Computed values

According to r2SCAN, chalcopyrite CuAlSe2 in I-42d (+3% biaxial strain in the (100) plane) has an electron effective mass m* of 0.15 m0. At the WC level, rhombohedral Bi2InLaO6 in R3 shows an electron effective mass m* of 0.91 m0. According to PBEsol, monoclinic ordered Sn1.5Si1.5N4 in C2 (+0.5% uniaxial strain along [001]) has an electron effective mass m* of 0.25 m0. At the HSE06 level, trigonal Mg5Se3Te3Zn in P3m1 (+1.5% biaxial strain in the (11-20) plane) shows an electron effective mass m* of 0.19 m0. At the HSE06 level, rhombohedral ordered In0.2Al0.8As0.8Sb0.2 in R3m (-1% biaxial strain in the (0001) plane) (remark: doubtful) shows an electron effective mass m* of 0.11 m0. According to r²SCAN+rVV10, trigonal ordered In0.25Ga0.75P in P3m1 (-2% biaxial strain in the (10-10) plane) has an electron effective mass m* of 0.19 m0. At the HSE06+D3 level, triclinic C14H12Cl6Si2 in P-1 (+1% biaxial strain in the (001) plane) (remark: doubtful) shows an electron effective mass m* of 2.34 m0. According to PBEsol, brownmillerite In2O5Sr2 in Ima2 (+1.6% biaxial strain in the (100) plane) has an electron effective mass m* of 0.29 m0. According to rSCAN, orthorhombic CaLa2MgO5 in Immm (remark: doubtful) has an electron effective mass m* of 1.19 m0. At the SCAN level, SrAg2GeS4 in Pmn21 shows an electron effective mass m* of 0.23 m0. At the PBEsol level, Rb2KYF6 in Fm-3m shows an electron effective mass m* of 0.53 m0. According to HISS, hexagonal SrNiO3 in P63/mmc (-1.5% uniaxial strain along [1-100]) (remark: doubtful) has an electron effective mass m* of 1.25 m0. At the HSE06 level, KNbO3 in P4mm (remark: doubtful: the cells may differ in a second way, such as a distortion that only some of them made, so their differences needn't come from the stated change) shows an electron effective mass m* of 0.43 m0. According to r2SCAN, monoclinic Al4AsP3S8Se8 in C2 has an electron effective mass m* of 0.86 m0. According to r²SCAN+rVV10, SiI3F in Pnma (at 4.5 GPa) (remark: doubtful) has an electron effective mass m* of 0.70 m0. According to rMGGAC, NaB6C in Amm2 (+3% biaxial strain in the (001) plane) has an electron effective mass m* of 0.36 m0.